With r2SCAN+U and HSE06, we obtain for MnP4O12 in P21 a maximum squared thickness-shear coupling factor of 0.7 %, a maximum clamped-film piezoelectric constant e31,f of 0.11 C/m2 and a maximum harvesting FOM (e31,f)²/(ε_0ε_r) of 0.25 GPa.

With DFT (r2SCAN), we obtain for V2Te2O9 in Fdd2, No. 43 a maximum squared thickness-shear coupling factor of 4.0 %.

Calculations on BaSe3 (barium triselenide) in P-421m, No. 113 with r2SCAN+rVV10 and r2SCAN yield a maximum squared thickness-shear coupling factor of 1.2 %, a maximum clamped-film piezoelectric constant e31,f of 0.26 C/m2 and a maximum harvesting FOM (e31,f)²/(ε_0ε_r) of 0.6 GPa.

With r2SCAN and HSE06, we obtain for CuSrF4 in Cmc21, No. 36 a maximum squared thickness-shear coupling factor of 10.1 %, a maximum clamped-film piezoelectric constant e31,f of 0.60 C/m2 and a maximum harvesting FOM (e31,f)²/(ε_0ε_r) of 4.3 GPa.

With r2SCAN+rVV10 and r2SCAN, we obtain for CdSr2As2 in Cmc21, No. 36 a maximum squared thickness-shear coupling factor of 8.7 %, a maximum clamped-film piezoelectric constant e31,f of 0.80 C/m2 and a maximum harvesting FOM (e31,f)²/(ε_0ε_r) of 4.5 GPa.

With DFT (r2SCAN), we obtain for TaMg2LaN4 in Pmn21, No. 31 a maximum squared thickness-shear coupling factor of 10.1 %, a maximum clamped-film piezoelectric constant e31,f of 1.22 C/m2 and a maximum harvesting FOM (e31,f)²/(ε_0ε_r) of 11.1 GPa.

With DFT (r2SCAN), we obtain for TlClO3 (thallium chlorate) in R3m, No. 160 a maximum squared thickness-shear coupling factor of 5.6 %, a maximum clamped-film piezoelectric constant e31,f of 0.34 C/m2 and a maximum harvesting FOM (e31,f)²/(ε_0ε_r) of 1.0 GPa.

Calculations on TbCrO4 in I4122 with r2SCAN+U and HSE06 yield a maximum squared thickness-shear coupling factor of 0.1 %, a maximum clamped-film piezoelectric constant e31,f of 0.16 C/m2 and a maximum harvesting FOM (e31,f)²/(ε_0ε_r) of 0.27 GPa.

Calculations on BaSi7P10 in P1, No. 1 with DFT (r2SCAN) yield a maximum squared thickness-shear coupling factor of 1.2 %, a maximum clamped-film piezoelectric constant e31,f of 0.28 C/m2 and a maximum harvesting FOM (e31,f)²/(ε_0ε_r) of 0.7 GPa.

With DFT (r2SCAN), we obtain for YBO2Se in Cmc21, No. 36 a maximum squared thickness-shear coupling factor of 0.0 %, a maximum clamped-film piezoelectric constant e31,f of 0.07 C/m2 and a maximum harvesting FOM (e31,f)²/(ε_0ε_r) of 0.1 GPa.

Calculations on GaPO3Se in P1 with DFT (r2SCAN) yield a maximum squared thickness-shear coupling factor of 6.5 %, a maximum clamped-film piezoelectric constant e31,f of 0.38 C/m2 and a maximum harvesting FOM (e31,f)²/(ε_0ε_r) of 2.5 GPa.

Calculations on RhBiTe in P213, No. 198 with DFT (r2SCAN) yield a maximum squared thickness-shear coupling factor of 0.4 %, a maximum clamped-film piezoelectric constant e31,f of 0.33 C/m2 and a maximum harvesting FOM (e31,f)²/(ε_0ε_r) of 0.3 GPa.

With DFT (r2SCAN), we obtain for ZnSrBaN2 in I4mm, No. 107 a maximum squared thickness-shear coupling factor of 1.9 %, a maximum clamped-film piezoelectric constant e31,f of 0.52 C/m2 and a maximum harvesting FOM (e31,f)²/(ε_0ε_r) of 1.7 GPa.

With r2SCAN+U and HSE06, we obtain for CrGeSbO6 in P42nm, No. 102 a maximum squared thickness-shear coupling factor of 0.0 %, a maximum clamped-film piezoelectric constant e31,f of 0.03 C/m2 and a maximum harvesting FOM (e31,f)²/(ε_0ε_r) of 0.01 GPa.

With DFT (r2SCAN), we obtain for Na6WP4 in P63mc a maximum squared thickness-shear coupling factor of 3.0 %, a maximum clamped-film piezoelectric constant e31,f of 0.27 C/m2 and a maximum harvesting FOM (e31,f)²/(ε_0ε_r) of 0.75 GPa.

Calculations on ordered Mg0.5Hg0.5Te in I-42d, No. 122 with r2SCAN+rVV10 and r2SCAN yield a maximum squared thickness-shear coupling factor of 0.6 %, a maximum clamped-film piezoelectric constant e31,f of 0.12 C/m2 and a maximum harvesting FOM (e31,f)²/(ε_0ε_r) of 0.12 GPa.

With DFT (r2SCAN), we obtain for Zr2Ni2InBi in I-42d a maximum squared thickness-shear coupling factor of 0.4 %, a maximum clamped-film piezoelectric constant e31,f of 0.29 C/m2 and a maximum harvesting FOM (e31,f)²/(ε_0ε_r) of 0.34 GPa.

With r2SCAN+rVV10 and r2SCAN, we obtain for KZnSb in P-6m2 a maximum squared thickness-shear coupling factor of 0.7 %, a maximum clamped-film piezoelectric constant e31,f of 0.23 C/m2 and a maximum harvesting FOM (e31,f)²/(ε_0ε_r) of 0.39 GPa.

Calculations on TiMnPtAl in F-43m with DFT (r2SCAN) yield a maximum squared thickness-shear coupling factor of 3.9 %, a maximum clamped-film piezoelectric constant e31,f of 1.51 C/m2 and a maximum harvesting FOM (e31,f)²/(ε_0ε_r) of 5.6 GPa.

Calculations on ErCsSiS4 in P212121, No. 19 with r2SCAN+rVV10 and r2SCAN yield a maximum squared thickness-shear coupling factor of 0.0 %, a maximum clamped-film piezoelectric constant e31,f of 0.04 C/m2 and a maximum harvesting FOM (e31,f)²/(ε_0ε_r) of 0.03 GPa.

With r2SCAN+rVV10 and r2SCAN, we obtain for Hg(IO3)2 (mercuric iodate) in P21, No. 4 a maximum squared thickness-shear coupling factor of 3.1 %, a maximum clamped-film piezoelectric constant e31,f of 0.38 C/m2 and a maximum harvesting FOM (e31,f)²/(ε_0ε_r) of 1.1 GPa.

Calculations on ZnCN2 in I-42d with DFT (r2SCAN) yield a maximum squared thickness-shear coupling factor of 3.4 %, a maximum clamped-film piezoelectric constant e31,f of 0.33 C/m2 and a maximum harvesting FOM (e31,f)²/(ε_0ε_r) of 1.4 GPa.

With DFT (r2SCAN), we obtain for Zr4Sr4O11 in P1, No. 1 a maximum squared thickness-shear coupling factor of 1.4 %, a maximum clamped-film piezoelectric constant e31,f of 0.73 C/m2 and a maximum harvesting FOM (e31,f)²/(ε_0ε_r) of 1.1 GPa.

With DFT (r2SCAN), we obtain for WCa2O5 in C2, No. 5 a maximum squared thickness-shear coupling factor of 11.4 %, a maximum clamped-film piezoelectric constant e31,f of 0.89 C/m2 and a maximum harvesting FOM (e31,f)²/(ε_0ε_r) of 11.1 GPa.

With DFT (r2SCAN), we obtain for half-Heusler SnAuY in F-43m, No. 216 a maximum squared thickness-shear coupling factor of 1.7 %, a maximum clamped-film piezoelectric constant e31,f of 0.42 C/m2 and a maximum harvesting FOM (e31,f)²/(ε_0ε_r) of 0.96 GPa.

With DFT (r2SCAN), we obtain for Ag2ZnSiO4 in Pc a maximum squared thickness-shear coupling factor of 13.2 %, a maximum clamped-film piezoelectric constant e31,f of 0.84 C/m2 and a maximum harvesting FOM (e31,f)²/(ε_0ε_r) of 9.2 GPa.

With DFT (r2SCAN), we obtain for GeSiON2 in P21, No. 4 a maximum squared thickness-shear coupling factor of 2.0 %, a maximum clamped-film piezoelectric constant e31,f of 0.37 C/m2 and a maximum harvesting FOM (e31,f)²/(ε_0ε_r) of 2.6 GPa.

With r2SCAN+U and HSE06, we obtain for Ti4FeMgO10 in Amm2, No. 38 a maximum squared thickness-shear coupling factor of 0.3 %, a maximum clamped-film piezoelectric constant e31,f of 0.23 C/m2 and a maximum harvesting FOM (e31,f)²/(ε_0ε_r) of 0.25 GPa.

Calculations on Fe4NiMgO8 in R3m, No. 160 with r2SCAN+U and HSE06 yield a maximum squared thickness-shear coupling factor of 0.7 %, a maximum clamped-film piezoelectric constant e31,f of 0.32 C/m2 and a maximum harvesting FOM (e31,f)²/(ε_0ε_r) of 0.79 GPa.

Calculations on Ga(IO3)3 (gallium iodate) in P63, No. 173 with DFT (r2SCAN) yield a maximum squared thickness-shear coupling factor of 31.8 %, a maximum clamped-film piezoelectric constant e31,f of 0.18 C/m2 and a maximum harvesting FOM (e31,f)²/(ε_0ε_r) of 0.32 GPa.

Calculations on BaCa(CO3)2 in P321 with DFT (r2SCAN) yield a maximum squared thickness-shear coupling factor of 0.0 %, a maximum clamped-film piezoelectric constant e31,f of 0.04 C/m2 and a maximum harvesting FOM (e31,f)²/(ε_0ε_r) of 0 GPa.

With r2SCAN+rVV10 and r2SCAN, we obtain for InLa3S6 in Cmc21, No. 36 a maximum squared thickness-shear coupling factor of 0.3 %, a maximum clamped-film piezoelectric constant e31,f of 0.10 C/m2 and a maximum harvesting FOM (e31,f)²/(ε_0ε_r) of 0.09 GPa.